bare TiN(100), reaction MoOCl4 → MoOCl3* + Cl* at a full inhibitor layer of bis(dimethylamino)dimethylsilane (bound by SiMe2(NMe2)2 → SiC4H12N* + C2H6N*; 1.1 per nm²), 1.78 nm² cell, gas at 10 Pa by transition-state theory on optB88-vdW//r2SCAN+rVV10 (remark: not checked against measurements; with estimated vibrations) -> Arrhenius activation energy for reaction from the adsorbed state (400 °C) 0.86 eV, log10 of the rate constant from the adsorbed state in s⁻¹ at 400 °C 6.7, log10 of the backward rate constant (s⁻¹) at 400 °C 12.6, log10 of the site-normalised forward rate (s⁻¹) at 400 °C, reverse step neglected 4.1
hydroxylated ZrO2(-111) in the monoclinic phase, with 4.5 bridging OH/nm², reaction O-H* + Ru(tmm)(CO)3 → O-Ru(CO)3(tmm·H)* (Ru(tmm)(CO)3 = tricarbonyl(trimethylenemethane)ruthenium) at a full inhibitor layer of acetylacetone (enol) (bound by Hacac + OH* → C5H7O2* + H2O; 3.0 per nm²), lateral cell area 1.33 nm², under 10 Pa of gas by transition-state theory on optB88-vdW//r2SCAN+rVV10 (remark: not checked against measurements; from a constrained structure, not a true saddle; with estimated vibrations) -> Arrhenius activation energy for reaction from the adsorbed state (250 °C) 3.42 eV, log10 of the rate constant from the adsorbed state in s⁻¹ at 250 °C -19.7, base-10 logarithm of the reactive sticking coefficient, 250 °C -32.4